[revPBE+D3] monoclinic copper germanium sulphide in #9: longitudinal sound speed cl = 5.30 km s⁻¹, shear sound velocity = 2.67 km s⁻¹, Debye temp. = 338 K; vs experiment: longitudinal speed of sound 5.66 km/s (298 K, ultrasonic), Debye temperature 254 K (300 K)
[DFT-r2SCAN] type-II clathrate Na3Si17: longitudinal sound speed cl = 8.10 km s⁻¹, shear sound velocity = 4.70 km s⁻¹, Debye temp. = 573 K; vs experiment: Debye temperature 575 K (type-II clathrate, calorimetric, heat capacity)